Computed values

Compound	Space group	Method	Remark	Mean electron effective mass [electron masses]
In₄Ca₂S₅O₃	Cm	HSE	-	0.28
LiSbSe₂	R3̄m	r²SCAN	-	0.20
Li2Al2SeS3	C2	GGA-PBEsol	-	0.42
ordered Ga₀.₈Al₀.₂N	R3m	HSE	-	0.21
ZrMg₂S₃O	Cm	LDA	-	1.91
Cu6TaVTe8	P-4m2	LDA+U	-	1.68
Sb2O2S	P21/m	r2SCAN+D3(BJ)	-	0.84
MgHgZn2Te4	P3m1	GLLB-SC	-	0.09
Al₂Cu₂Te₂SeS	P1	HISS	-	0.26
AlInPSb	P222₁	r²SCAN	-	0.13
Zn₂NaRbSb₂	P3̄m1	TASK	-	0.10
LiBC4P4	P-43m	HSE	-	6.07
In4Al3P6As	Cm	r²SCAN	doubtful	0.14
Sr2TiGeO6	Fm-3m	GGA-PBEsol	doubtful	1.46
Al2Ga2P2AsSb	Pmm2	LDA	-	0.16
TiSi4C5	P3m1	r²SCAN	-	1.02
Au₃RbTe₂	P3̄m1	mBEEF	doubtful: it relaxed to a cell whose proportions differ from the given one's by over 8%	0.52
Ca4Ta2O9	P63/m	optPBE-vdW	-	1.36
BaCuF4	P4/mbm	GGA-PBEsol	-	2.43
Cu2InAlO4	C2/m	GGA-PBEsol	-	0.52
HgLi₄Sb₂	R3̄m	GGA-PBEsol	-	0.35
InGa4Al3Sb8	R3m	HSE	-	0.06
AlAcK₂Se₄	P2/m	GGA-PBEsol	-	0.18
Zn₂MgSrH₄F₄	Cmmm	mBEEF	-	0.43